Simulation summary

isolated Co adatom on strained Ti(0001) (in-plane ε_xx = ε_yy = −3%); GGA-PBEsol (remark: the same calculation in r2SCAN+rVV10 missed its lab check on metal adatoms; probably depends on the cell's size; the program warned about an electronic state; functionals disagree on its spin; the clean slab's structure differs between functionals); E_ads (vs. isolated atom, negative = bound): -5.868 eV
α-cristobalite SiO2(101) with 4.9 Q³ silanols/nm², O atom (in CH5O3Si; bonded to 2 O) of the adsorbed product of the step O-SiH2Me* + O3 → O-SiHMe(OOOH)* (earlier: SiH3Me binds at O-H and loses H as H2), at a coverage of 0.61/nm²; r2SCAN on r2SCAN+rVV10 geometries (remark: the product may have lower forms); Bader atomic charge q(O) in the electronic ground state: -0.04 e
β-Ga2O3 [C2/m], sulfur replacing oxygen (SO), 4i lattice site bonded to 3 Ga, mean bond length 1.91 Å, best-case growth environment, elemental-referenced chemical potentials of 0 eV (S) and -2.13 eV (O); r2SCAN with HSE06 band edges (remark: a lower state may be missing; not checked against measurements); defect formation energy ΔH_D,q (q = 0, E_F = E_V): 1.22 eV; defect formation energy E^f for a mid-gap Fermi level: 1.22 eV
InAl3As4 [P-43m], Pb on In's site, an ordered alloy; r2SCAN with HSE06 band edges (remark: this method missed its lab check); upper limit of the stable charge-state range: 1 e; lowest thermodynamically stable charge state: -1 e
Si(110) surface with each topmost Si atom bonded to one H atom, etch step (*Si)(*SiH)Si(OH)2 + HF(g) → (*SiH)SiF(OH)2 + *SiH (HF breaking the Si-Si back bond; once the site has reacted with 1 H2O), 1.25 nm² slab model; r2SCAN+rVV10 (remark: not checked against measurements); reactant adsorption energy (negative if bound): -0.57 eV; product energy relative to the separated reactants: -2.07 eV
Pca21-phase Hf0.5Zr0.5O2 doped with 6.25% La and 6.25% Gd (cation-site basis) and containing 3.12% compensating O vacancies (O-site basis), zero external stress, one Hf14Zr14La2Gd2O62 SQS supercell, one domain, index 1 for the long axis and 3 for the polar axis, pointing along P relative to fluorite; LDA (remark: not checked against measurements); stiffness coefficient C44: 73 GPa; stiffness coefficient C55: 70 GPa; stiffness coefficient C66: 97 GPa
YAG (Y3Al5O12) [Ia-3d], Fe on Al's site, on the 24d site with 4 O neighbours at a mean 1.77 Å; DD-RSH-CAM (remark: less sure for a partly filled d or f shell; the carriers may be the host's own; a charge may not be stable; the host's gap may be too wide; this method missed its lab check); ε(+3/+1) − E_v: 1.06 eV; E_c − ε(+3/+1): 7.02 eV
amorphous Si40O70 (SiOₓ, x = 1.75), reaction Si-O + HCl → Si-Cl + H-O of one molecule with one Si-O bond, at one 1.64 Å bond picked for a low product, with the attacked Si bonded to 3 O and 1 Si, and the leaving O to 2 Si at an angle of 139° to the bond; rev-vdW-DF2 on r2SCAN+rVV10 geometries (remark: barely checked against measurements; the glass is a bond-switching model; probably about 0.2 eV too low, to judge by coupled cluster on molecules); relative TS energy ΔE_TS (w.r.t. the gas-phase reactant and guest-free glass): 1.20 eV; barrier to reaction from the molecule's energetically most favourable state beside the bond: 0.47 eV
tantalum phosphide TaP [I41md], cleavage fracture on (100) planes, NbAs-type structure, a cut that shares one atomic plane's atoms between the two sides, with Ta and P outermost on both sides; r2SCAN+rVV10 on r2SCAN geometries (remark: not checked against measurements; r2SCAN probably overstates the clean faces' magnetism; the clean faces are a reconstruction, which may need heat to form); relaxed work of separation W_sep in the 1×1 surface cell (both surfaces combined): 5.63 J m⁻²
MoO2Cl2 adsorbate on a bare (001)-oriented slab of β-Mo2N-structured tetragonal W2N, molecular adsorbate, areal density 0.68 nm⁻²; rev-vdW-DF2 (remark: the same calculation in r2SCAN+rVV10 missed its lab check; the surface is metastable, as it has a lower form); E_slab+ads − E_slab − E_ads,free: -6.17 eV
scandium-doped HfO2 in the polar Pca2_1 phase, Sc on 6.25% of cation sites with compensating V_O on 1.56% of O sites, (111) film, +2% biaxial strain, one Hf30Sc2O63 SQS, lowest-barrier unconstrained switching path found, 32 f.u.; GGA-PBEsol (remark: not checked against measurements; the path passes a structure below both polar states); energy barrier to polarisation reversal, ΔE_b: 18.8 meV per formula unit
rearranged form of fluorinated wurtzite ZnO(10-10), with F, recoil ejection of F from the surface, PKA: F with 3 F–Zn bonds to the surface, depth from topmost atom: 1.93 Å, E_PKA = 7.238 eV, direction: outward normal, cell: 1.34 nm², temperature: 0 K, one trajectory; r2SCAN molecular dynamics; attractive force drawing F back to the surface after 6.35 fs: 1.56 eV/Å; attractive force drawing F back to the surface after 13.07 fs: 2.57 eV/Å; attractive force drawing F back to the surface after 19.28 fs: 2.72 eV/Å; attractive force drawing F back to the surface after 27.92 fs: 2.35 eV/Å; attractive force drawing F back to the surface after 38.43 fs: 1.80 eV/Å; attractive force drawing F back to the surface after 49.03 fs: 1.04 eV/Å
rutile TiO2, rhodium replacing titanium (RhTi), net magnetization 1 μB (q = 0), 0 μB (q = -1); DD-r2SCAN (remark: depends on the cell's size; the host also self-traps holes; such barriers missed their lab check, and real ones can be far lower); classical hole capture barrier at charge -1 from the configuration coordinate diagram: 0.17 eV; activation barrier for capture of a hole at charge -1, Marcus model: 0.15 eV
cubic diamond (C), rhenium on a lattice site (ReC), charge +1, spin 1, about Td symmetry, nucleus: C with 4 C at 1.51 to 1.56 Å, 2.59 Å from the atom with the most spin, mean of 12 alike; r2SCAN on HSE06 geometries; spin density integrated over the atom's Voronoi cell: 0.031 electrons
bixbyite (Ia-3) In2O3 with a hydroxylated (111) face carrying bridging OH at an areal density of 3.4 nm⁻², surface O atom (bonded to In, and to Ti of the adsorbate; 0.7 Å above the adsorbate-free surface's top heavy atom) beside the adsorbed product of the step O-H* + Ti(NMe2)4 → O-Ti(NMe2)3* + HNMe2, at a coverage of 0.56/nm²; r2SCAN+rVV10 (remark: the product may have lower forms); oxygen–indium bond length: 2.16 Å; O–Ti bond length to the adsorbate: 1.71 Å
2H-WS2 (P63/mmc) with Ge on 2.08% of the S sites (7.7×10²⁰ cm⁻³), bulk layered crystal, periodic array of neutral dopants, at the undoped r2SCAN+rVV10 lattice, site symmetry 3m, no spin-orbit coupling; r2SCAN on r2SCAN+rVV10 geometries (remark: not checked against measurements; another form is close in energy, and other methods may prefer it; its carriers are neither clearly free nor bound); ratio of doped to undoped valence-band velocity, folding-corrected, at the level for one hole per dopant: 0.85; fraction of spectral weight preserved in the unfolded valence band at the energy that one hole per impurity atom would reach: 73 %; fraction of valence-band states on Ge at the Fermi energy set by one hole per dopant: 8.1 %; valence-band character on the replaced host atom in the undoped crystal at the one-hole-per-dopant Fermi level: 0.7 %
Ir_Ta in Al3Ta(110) (Al-terminated, site depth 1.3 Å); BEEF-vdW on rescaled rev-vdW-DF2 geometries (remark: the same calculation in rev-vdW-DF2 missed its lab check on pure metals); reaction energy ΔE for host + Ir(s) → Ir-substituted host + Ta(s): -0.06 eV; segregation energy relative to the equivalent site 4.0 Å below the surface (negative if this site is favored): 0.09 eV
O_i defect in amorphous In-Ga oxide, cation ratio In:Ga = 3:1, site hosting a peroxo group at defect charge 0, one O having In neighbors at 2.11 and 2.13 Å, its partner In at 2.12 Å and Ga at 2.14 Å; r²SCAN (remark: a learned potential made the glass; not checked against measurements, and a related check on crystals missed; a single hole may be bound too weakly; one site in one model; includes a lasting rearrangement of the glass); effective Hubbard correlation energy U of the defect: 0.07 eV
cubic Sc2O3 [Ia-3], Ru on Sc's site, on the 8a site with 6 O neighbours at a mean 2.12 Å; r2SCAN with HSE06 band edges (remark: not converged with the cell's size; less sure for a partly filled d or f shell; a charge may not be stable; the carriers may be the host's own; the host's gap may be too narrow); ε(+3/+2) − E_v: 0.17 eV; E_c − ε(+3/+2): 5.52 eV
Hf0.5Zr0.5O2 (polar orthorhombic, No. 29) doped with Sc and W on 12.5% and 6.25% of the cation sites respectively, zero pressure, single Hf13Zr13Sc4W2O64 SQS realization, uniform (no nucleation or domain walls) switching via Pbcm with through-plane O displacement past the cations; GGA-PBEsol (remark: not checked against measurements); energy barrier to polarisation reversal, ΔE_b: 161.1 meV per formula unit; energy difference between the reversed and initial states at fixed dopant positions: 0.3 meV per formula unit; spontaneous polarization P_s (half the switched charge along c): 70.6 μC/cm²
hydroxylated α-Al2O3(0001), with 15.3 bridging OH per nm², reaction O-H* + Al2Me6 → O-Al2Me5* + CH4 (first ligand exchange), lateral cell size 1.37 nm²; r2SCAN+rVV10; computed thin-slab E_g including surface states prior to reaction: 4.96 eV; computed HOMO–LUMO gap of the thin slab after reaction (including surface states, any gaseous by-product removed): 4.99 eV
reaction Ru(cymene)(chd)* → Ru(chd)* + cymene* on Ru(10-11), chd: 1,3-cyclohexadiene, cymene: p-cymene; rev-vdW-DF2 (remark: this method missed its lab check; the program warned about an electronic state; the path may rise further; only an estimate, as no saddle converged); activation energy from the adsorbed reactant: 1.36 eV; TS energy vs. gas-phase reactant: -0.63 eV
the gas-phase protolysis BBr3 + CH3C(O)OH → BBr2OC(CH3)(O) + HBr; transition-state theory with Eckart tunneling on PBE0-D3(BJ)//ωB97X-D3(BJ) (remark: the same calculation in ωB97M-V missed its lab check on rates; overstated, as the saddle lies below the reactants); log10(k_∞/cm³ molecule⁻¹ s⁻¹) at 100 °C: -11.0; log10(k_∞/cm³ molecule⁻¹ s⁻¹) at 200 °C: -11.8; log10(k_∞/cm³ molecule⁻¹ s⁻¹) at 300 °C: -12.3; log10(k_∞/cm³ molecule⁻¹ s⁻¹) at 400 °C: -12.7
ruthenium silicide RuSi [Pm-3m], stretched along [211], otherwise unconstrained; r²SCAN (remark: past the first instability in r2SCAN); d_min(Ru–Si) at peak stress (neighbor pairs of the unstrained lattice): 2.44 Å; maximum Ru–Si bond length at peak stress (bonds as defined in the unstrained crystal): 3.05 Å; smallest ruthenium–ruthenium separation at maximum stress between atoms that were neighbours at zero strain: 2.99 Å; longest Ru–Ru bond length at peak stress (bonds as defined in the unstrained crystal): 3.14 Å; smallest silicon–silicon separation at maximum stress between atoms that were neighbours at zero strain: 2.99 Å; longest Si–Si bond length at peak stress (bonds as defined in the unstrained crystal): 3.14 Å